First-principles data

## CdHg₂S₅SeZn₃ (Cm), +3.6% equibiaxial strain in (001)
Stillinger-Weber (force field) results
remark: without LO-TO splitting
highest phonon wavenumber at q = 0 (without LO–TO splitting): 443 cm-1

## ScTa₃Zr₂ (P6̄2m)
SevenNet-l3i5 (machine-learned potential) results
mean atomic volume: 21 Å^3/atom